## CsKS (P4_2/mmc, no. 131)
HSE06 hybrid DFT results
formation energy: -1.06 eV per atom

## Al2GaLuO6 (R3m, no. 160)
DFT (PBEsol) results
formation energy: -2.78 eV per atom

## AlGa2Y6Zn3 (Immm, no. 71)
r2SCAN meta-GGA results
formation energy: -0.53 eV per atom

## ScRhGe (P-62m)
WC results
remark: doubtful: it includes the strain energy of another functional's geometry
formation energy: -1.04 eV per atom

## Au3Ca2Si (Pmm2, no. 25)
PET-OMAD-S (machine-learned potential) results
formation energy: -0.67 eV per atom

## Al2Sc (P6/mmm, no. 191)
MACE-MPA-0 (machine-learned potential) results
formation energy: -0.46 eV per atom
lab value: Al2Sc (Fd-3m): formation enthalpy = -141.6 kJ/mol, or -0.4892 eV/atom (reaction calorimetry)

## IrNi (P4/mmm, no. 123)
RPA@r2SCAN results
formation energy: 0.03 eV per atom

## Al2As2InP (Pm, no. 6)
DFT (PBEsol) results
formation energy: -0.38 eV per atom

## Al4Cu2Pt (Cmmm, no. 65)
OFR2 results
formation energy: -0.48 eV per atom

## SrLa2AlC (P4/mmm)
MACE-MPA-0 (machine-learned potential) results
formation energy: -0.08 eV per atom

## LaSe3Y (Fdd2, no. 43)
r2SCAN+D3(BJ) results
formation energy: -2.22 eV per atom

## AsB4P2Sb (Amm2, no. 38)
DFT (PBEsol) results
formation energy: -0.05 eV per atom

## Sc3PtGa2Al3 (P-62m)
SCAN results
formation energy: -1.01 eV per atom

## Ge3Te8Ti (P2, no. 3)
optB86b-vdW results
remark: doubtful: it includes the strain energy of another functional's geometry
formation energy: -0.10 eV per atom

## In2MnS2Se2 (P1, no. 1)
DFT (PBEsol) results
formation energy: -0.49 eV per atom

## AsNbP3Ta3 (Cm, no. 8)
PET-OMAD-S (machine-learned potential) results
formation energy: -0.94 eV per atom

## Zr2SbP (P63/mmc)
r2SCAN meta-GGA results
formation energy: -1.30 eV per atom

## scheelite LuNbO4
SCAN results
remark: doubtful: it includes the strain energy of another functional's geometry
formation energy: -3.37 eV per atom

## CdCu3O4 (R3m, no. 160)
HSE06 hybrid DFT results
remark: doubtful: it includes the strain energy of another functional's geometry
formation energy: -0.26 eV per atom

## GeSiSn2 (R3m, no. 160)
DFT-LDA results
formation energy: 0.12 eV per atom

## C2GeSZr4 (P-6m2, no. 187)
rMS-RPBEl results
formation energy: -1.14 eV per atom

## Ge3Sn (P-3m1, no. 164)
TPSS results
formation energy: 0.05 eV per atom

## GeSn3 (Fm-3m, no. 225)
PET-OMat-S (machine-learned potential) results
formation energy: 0.15 eV per atom

## Ca2GeO6Si (Fm-3m, no. 225)
DFT-LDA results
remark: doubtful: it includes the strain energy of another functional's geometry
formation energy: -2.98 eV per atom

## As2Se5 (Fdd2, no. 43)
PET-OMat-S+D3(BJ) (machine-learned potential) results
formation energy: 0.06 eV per atom

## Fe4V (I4/mmm, no. 139)
PET-OMat-S (machine-learned potential) results
formation energy: -0.08 eV per atom

## Ti4GeC2P (P-6m2)
LAK results
formation energy: -0.94 eV per atom

## TiTaAlC (P-3m1)
r2SCAN+SOC results
formation energy: -0.74 eV per atom

## Ba2Cu3P (Pmm2, no. 25)
MS0 results
remark: doubtful: it includes the strain energy of another functional's geometry
formation energy: -0.32 eV per atom

## AsAuN2Ti4 (P-6m2, no. 187)
DFT-LDA results
formation energy: -1.47 eV per atom

## CdMgO5Zn3 (R3m, no. 160)
HSE06 hybrid DFT results
formation energy: -1.63 eV per atom

## BaN2Zr (I-42d, no. 122)
MACE-MPA-0+D3(BJ) (machine-learned potential) results
formation energy: -1.29 eV per atom